Experimentally, unstrained HfO2 (amorphous) has a band gap of 5.7 eV (electron energy loss spectroscopy). When HfO2 (space group No. 137) (+2% [001] uniaxial strain) is calculated with HSE06@PBE, the calculated band gap is 6.5 eV.
We ran LDA on WReS2Te2 (space group P-6m2) (on the lattice of TiReS2Te2) and found that its calculated band gap is 0.0 eV.
We ran rSCAN on Cr2AlSbSe6 (space group No. 146) and found that its calculated band gap is 0.8 eV.
When Mg2PdZn (space group No. 123) is calculated with PBE, the calculated band gap is 0.0 eV.
When Ba2LaVO6 (space group No. 87) is calculated with LAK, the calculated band gap is 2.0 eV.
We ran rev-vdW-DF2 on a 2D sheet of ordered SnSe0.5Te0.5 and found that its calculated band gap is 0.4 eV.
We ran HSE06@PBE on AsB3O6 (space group No. 5) (+3% strain along the [001] axis, no transverse cell relaxation) and found that its calculated band gap is 5.9 eV.
When a sheet of ZrSeTe is calculated with HSE06, the calculated band gap is 1.0 eV.
When BaCaTi2O6 (space group No. 160) is calculated with r²SCAN0, the calculated band gap is 4.8 eV.
When NaLaTi2O6 (space group No. 44) is calculated with HSE06, the calculated band gap is 3.5 eV.
When V2HfMoO8 (space group No. 65) is calculated with SCAN, the calculated band gap is 0.0 eV.
When LiBeAs (space group No. 129) is calculated with AM05, the calculated band gap is 0.9 eV.